## Sn4BaSb2 (R-3m)
r2SCAN+rVV10 results
Drude plasma energy ħΩ_p: 4.09 eV
rms Fermi velocity ⟨v_F²⟩^(1/2): 7.69 ×10⁵ m/s
ρλ: 24.0 ×10⁻¹⁶ Ω m²
ħω_p,min: 2.81 eV
largest principal value of ωp: 4.60 eV
product of resistivity and electron mean free path along the most favourable axis: 19.1 ×10⁻¹⁶ Ω m²

## ScSbO3 (C2/c)
DFT (r2SCAN) results
electron DOS effective mass: 0.74 mₑ
effective density of states in the conduction band at 300 K: 1.6e+19 per cm³
gap to the next-higher conduction band: 0.31 eV
hole effective mass mp*: 3.1 mₑ
DOS effective mass m*_DOS (holes): 8.9 mₑ
valence-band effective DOS at 300 K: 6.6e+20 per cm³